Within r2SCAN, La6Zn5Ga in Cmmm is found to have an absorption of a small sphere in water (400 to 700 nm) of 19 μm²/μm³ and an absorption of a small sphere in water (700 to 1350 nm) of 4.5 μm²/μm³.
Within r2SCAN, LaZr2Pd9 in P4/mmm is found to have an absorption of a small sphere in water (400 to 700 nm) of 8.5 μm²/μm³ and an absorption of a small sphere in water (700 to 1350 nm) of 1.7 μm²/μm³.
Within r2SCAN, Sc3AuGa5 in P-62m is found to have an absorption of a small sphere in water (400 to 700 nm) of 9.8 μm²/μm³ and an absorption of a small sphere in water (700 to 1350 nm) of 3.6 μm²/μm³.
Sn6As2Se3S in C2/m was studied in r²SCAN+rVV10, where its absorption of a small sphere in water (400 to 700 nm) equals 8.4 μm²/μm³ and its absorption of a small sphere in water (700 to 1350 nm) equals 3.9 μm²/μm³.
ZrNb2Pd9 in I4/mmm was studied in r2SCAN, where its absorption of a small sphere in water (400 to 700 nm) equals 6.8 μm²/μm³ and its absorption of a small sphere in water (700 to 1350 nm) equals 3.3 μm²/μm³.
Within r2SCAN, Ta2Pt9Cu in P4/mmm is found to have an absorption of a small sphere in water (400 to 700 nm) of 8.6 μm²/μm³ and an absorption of a small sphere in water (700 to 1350 nm) of 2.5 μm²/μm³.
Within r2SCAN, FePdP6 in C2/m is found to have an absorption of a small sphere in water (400 to 700 nm) of 6.3 μm²/μm³ and an absorption of a small sphere in water (700 to 1350 nm) of 1.2 μm²/μm³.
YTiRuSi2 in I-4m2 was studied in r2SCAN, where its absorption of a small sphere in water (400 to 700 nm) equals 13 μm²/μm³ and its absorption of a small sphere in water (700 to 1350 nm) equals 4.4 μm²/μm³.
ScZrRu in C2/m was studied in r2SCAN, where its absorption of a small sphere in water (400 to 700 nm) equals 13 μm²/μm³ and its absorption of a small sphere in water (700 to 1350 nm) equals 4.8 μm²/μm³.
Hf6RhAl2 in P-62m was studied in r2SCAN, where its absorption of a small sphere in water (400 to 700 nm) equals 13 μm²/μm³ and its absorption of a small sphere in water (700 to 1350 nm) equals 5.5 μm²/μm³.
ErTiSi in P4/nmm was studied in r2SCAN, where its absorption of a small sphere in water (400 to 700 nm) equals 14 μm²/μm³ and its absorption of a small sphere in water (700 to 1350 nm) equals 5.7 μm²/μm³.
Within r2SCAN, Sc3Pt4Ga4 in Immm is found to have an absorption of a small sphere in water (400 to 700 nm) of 17 μm²/μm³ and an absorption of a small sphere in water (700 to 1350 nm) of 5.3 μm²/μm³.
Within r²SCAN+rVV10, inverse perovskite La3InN is found to have an absorption of a small sphere in water (400 to 700 nm) of 24 μm²/μm³ and an absorption of a small sphere in water (700 to 1350 nm) of 3.9 μm²/μm³.
BaAuIn2Sn in Imm2 was studied in r2SCAN, where its absorption of a small sphere in water (400 to 700 nm) equals 16 μm²/μm³ and its absorption of a small sphere in water (700 to 1350 nm) equals 5.3 μm²/μm³.
YTa2Fe3 in P4/mmm was studied in r2SCAN, where its absorption of a small sphere in water (400 to 700 nm) equals 11 μm²/μm³ and its absorption of a small sphere in water (700 to 1350 nm) equals 4.4 μm²/μm³.
Zr3ZnIn in P2_1/m was studied in r2SCAN, where its absorption of a small sphere in water (400 to 700 nm) equals 14 μm²/μm³ and its absorption of a small sphere in water (700 to 1350 nm) equals 5.1 μm²/μm³.